Calculated properties

BaSrF₄ (P4mm) by r2SCAN+rVV10 -> formation energy per atom -4.18 eV per atom
RbTl₄Br₅ (Cmcm) by rev-vdW-DF2 -> formation energy per atom -1.03 eV per atom
BaRhO₃ (barium rhodate) (Pnma) by DFT (PBE) -> formation energy per atom -1.67 eV per atom
IrTeBr (Pnma) by optB86b-vdW -> formation energy per atom -0.09 eV per atom